Computed values

Within DFT-HSE06, a Si dangling bond back-bonded to three Si atoms near the HfSiO4/Si(001) interface (0.7 Å beneath the top (001) surface of Si in contact with HfSiO4, interface 1) (remark: one site in one model; this method failed its lab check) is found to have a thermodynamic charge-state transition energy (0/-1) measured from the valence band top of amorphous HfSiO4 of 3.69 eV and an E_CBM(a-HfSiO4) − ε(0/-1) of 2.21 eV.